Ba2MnSi2O7 (#15) | r²SCAN+U | electrons per atom (filled shells, Ba 5p): 5.9 | band centre from the valence band top (filled shells, Ba 5p): -11.38 eV | electrons per atom (filled shells, Mn 3d): 5.2 | band centre from the valence band top (filled shells, Mn 3d): -1.86 eV | electrons per atom (filled shells, Si 3p): 0.9 | band centre from the valence band top (filled shells, Si 3p): -4.80 eV
Mg2MnPd5 (Pbam) | DFT-r2SCAN | magnetic moment: 0.00 μB per atom
GaAl14Si (#38) | DFT-r2SCAN | permittivity at 633 nm (ε1): -62 | permittivity at 633 nm (ε2): 24
Ti10CoSnSb4 (I422) | DFT-r2SCAN | resistivity times mean free path along worst axis: 38.1 ×10⁻¹⁶ Ω m² | spin polarisation of current: 10 %
K2LiV5O14·5H2O (#2) | DFT-HSE06 | calculated least direct gap: 3.73 eV | calculated band gap with spin-orbit coupling: 3.72 eV
CuCr2(P2O7)2 (P21/c) | r²SCAN+U | gap slope with pressure: 37.3 meV/GPa | calculated gap slope with log volume: -2.52 eV | calculated least direct gap slope with log volume: -2.55 eV | log moment slope with log volume: 0.01 | hydrostatic bulk modulus: 67.7 GPa
ScNiC (#131) | DFT-r2SCAN | volume: 13.0 Å³ per atom
Sr2Ru2CP2 (#12) | DFT-r2SCAN | field gradient Vzz (Sr): 3.13 ×10²¹ V/m² | field gradient's asymmetry (Sr): 0.28 | quadrupole coupling size (Sr): 23.1 MHz | highest NQR line (Sr): 3.82 MHz | field gradient Vzz (Ru): 1.87 ×10²¹ V/m² | field gradient's asymmetry (Ru): 0.86